DFT results

| compound | symmetry | functional | result |
|---|---|---|---|
| Br10CuY6 | P-1, #2 | r2SCAN+rVV10 | average Bader charge of Y 1.76 e; average Bader charge of Cu -2.78 e; average Bader charge of Br -0.78 e |
| Ga2La8Ni | C2/m, #12 | r2SCAN | average Bader charge of La 0.65 e; average Bader charge of Ni -1.76 e; average Bader charge of Ga -1.73 e |
| B3CaF12 | P63/m, #176 | r2SCAN | average Bader charge of Ca 1.77 e; average Bader charge of B 2.52 e; average Bader charge of F -0.78 e |
| Y(CN2)F | P21/m | r2SCAN | average Bader charge of Y 2.30 e; average Bader charge of C 1.81 e; average Bader charge of N -1.64 e; average Bader charge of F -0.82 e |
| MnRuTa2 | Fm-3m, #225 | r2SCAN | average Bader charge of Ta 1.00 e; average Bader charge of Mn -0.48 e; average Bader charge of Ru -1.52 e |
| Sr14Al8Ge3 | R-3 | r2SCAN | average Bader charge of Sr 1.26 e; average Bader charge of Al -1.28 e; average Bader charge of Ge -2.47 e |
| Sr5Rh2 | C2/c | r2SCAN | average Bader charge of Sr 1.03 e; average Bader charge of Rh -2.58 e |
| NaCrP2O7 | P21/c | r2SCAN+U | average Bader charge of Na 0.91 e; average Bader charge of Cr 2.02 e; average Bader charge of P 3.89 e; average Bader charge of O -1.53 e |
| Pd3Sn5Y2 | Cmc21, #36 | r2SCAN | average Bader charge of Y 1.66 e; average Bader charge of Pd -1.05 e; average Bader charge of Sn -0.04 e |
| BaCaPt8B2 | P6/mmm | r2SCAN | average Bader charge of Ba 1.32 e; average Bader charge of Ca 1.47 e; average Bader charge of Pt -0.44 e; average Bader charge of B 0.37 e |
| LaNiPtZn | R3m | r2SCAN | average Bader charge of La 1.53 e; average Bader charge of Ni -0.41 e; average Bader charge of Pt -1.30 e; average Bader charge of Zn 0.18 e |
| YbIrGe | Pnma | r2SCAN | average Bader charge of Yb 1.47 e; average Bader charge of Ir -1.35 e; average Bader charge of Ge -0.12 e |